Simulation summary

crystal, system, functional, remark, result
interstitial hydrogen near the interface of a pseudomorphic Si0.5Ge0.5 layer on Si(001), "z = 1.4 Å into Si0.5Ge0.5 from interface 1, at charge +1 1 Ge and 1 Si neighbours, at charge -1 1 Si neighbours", HISS, one site in one model; its depth differs with its charge; the same calculation in HSE06 missed its lab check, energy of the +1/-1 transition level relative to the valence-band edge of Si0.5Ge0.5 0.43 eV
silicon dangling bond backed by two Si and one Ge near the interface of SiO2 on Si0.5Ge0.5(001) biaxially strained to Si, 0.8 Å from interface 2 on the Si0.5Ge0.5 side, HISS, one site in one model; one charge is only metastable; the same calculation in HSE06 failed its lab check on Si and SiC, energy of the +1/0 transition level relative to the valence-band edge of Si0.5Ge0.5 -0.41 eV
"Si dangling bond (Ge, O, Si back bonds) near the interface in HfO2/SiO2/Si0.5Ge0.5(001) strained to match Si", "lower Si0.5Ge0.5 (001) face against SiO2, interface 4, 0.4 Å into Si0.5Ge0.5", r²SCAN, one site in one model; the same calculation in HSE06 failed its lab check on Si and SiC, energy of the 0/-1 transition level relative to the valence-band edge of Si0.5Ge0.5 0.31 eV